DFT results

wz-Al₀.₇₅Sc₀.₂₅N containing compensating V_cation (4.17% of cation sites) and V_N (4.17% of N sites), stress-free, one quasi-random Al34Sc12N46 cell
functional: HSE06
remark: this method missed its lab check
calculated energy gap (counting any defect levels): 2.87 eV

aqueous cleavage of the Si-As bond of SiH2(OH)-AsH2 (a cluster model of arsenic-doped silicon) by water, 3 further explicit waters, in pure water, direct path with no adduct
functional: DLPNO-CCSD(T)/CBS//B3LYP-D4 plus ωB97M-V/SMD solvation
remark: this method missed its lab check
Gibbs free energy of activation ΔG‡ at 25 °C for the greatest climb from the reactants or any previously reached minimum: 84.5 kJ/mol
log10 of the reaction rate per bond in 1/s from the Eyring equation for pure water at 25 °C: -2.0

reaction SiBr3I* → SiBr2I* + Br* on Si-terminated ZrSi2(021) (axes c < a < b)
functional: rev-vdW-DF2
remark: this method missed its lab check; the path may rise further; only an estimate, as no saddle converged
activation barrier relative to the adsorbed reactant: 0.04 eV
saddle-point energy with respect to the gaseous reactant: -0.74 eV

gaseous Rh(Me-amd), name: (N,N'-dimethylacetamidinato)rhodium
functional: ωB97X-D3(BJ)
remark: a ground state's spin is unsure
ZPE: 3.557 eV